At the DFT-LDA level, the (100) surface of VCu3O6 (Cmc21) (7.9 Å film) (remark: doubtful) shows an E$_{vac}$ − E$_{F}$ of 7.21 eV.